First-principles data

compound	space group	system	method	remark	surface energy [J/m^2]
Rb₂CoO₃(110) surface	Cmce, No. 64	film thickness 7.8 Å	DFT-r2SCAN	not the ground state; doubtful: the cells may be in different spin or electronic states, so their differences needn't come from the stated change	0.46
NiCu₃(001) surface	Pmmn, No. 59	film thickness 4.3 Å	DFT-PBEsol	-	1.83
NiB₄(112̄0) surface	R3̄m, No. 166	film thickness 10.1 Å	PET-OMat-S (machine-learned potential)	-	2.00
BaAg₂In₂(100) surface	P4/nmm, No. 129	film thickness 4.8 Å	DFT-r2SCAN	doubtful: the cells may differ in a second way, such as a distortion that only some of them made, so their differences needn't come from the stated change	0.67
Cu₆Zn₅Al(010) surface	Cmmm, No. 65	film thickness 12.6 Å	PET-MAD-S 1.6 (machine-learned potential)	-	1.35
RaPo₃(100) surface	P4/mbm, No. 127	film thickness 4.1 Å	DFT-r2SCAN	-	0.33
stannite copper cadmium germanium sulfide(100) surface	-	film thickness 5.5 Å	DFT (LDA)	doubtful: it includes the strain energy of another functional's geometry	1.03
ScZr3Cu4	P4/mmm	(110) surface, 11.3 Å film	DFT-PBEsol	-	1.69
MgVN2	R-3m	(11-20) surface, 5.8 Å film	SCAN+rVV10	doubtful: it includes the strain energy of another functional's geometry	2.31
strontium iron niobate (Sr₂FeNbO₆)	P2₁/c, No. 14	(010) face, film thickness 5.6 Å	PET-OMat-S (machine-learned potential)	not the ground state; doubtful	0.84
ZrIr₂In(100) surface	I4/mmm, No. 139	film thickness 6.4 Å	vdW-DF-C09	doubtful: it includes the strain energy of another functional's geometry	2.45
YTaN₂O(010) surface	Pmc2₁, No. 26	film thickness 18.4 Å	vdW-DF3-opt2	doubtful: it includes the strain energy of another functional's geometry	1.08
Mg2STe	I-42d	(110) surface, 8.6 Å film	MS1	-	0.46
RaAg₂SnSe₄(010) surface	I222, No. 23	film thickness 11.3 Å	r2SCAN+SOC	doubtful: it includes the strain energy of another functional's geometry	0.25
BaCd2	Imma	(110) surface, 8.8 Å film	r2SCAN+rVV10+SOC	-	0.77
Sc₄AgZn₅(110) surface	P4/mmm, No. 123	film thickness 9.3 Å	MACE-MPA-0 (machine-learned potential)	-	1.15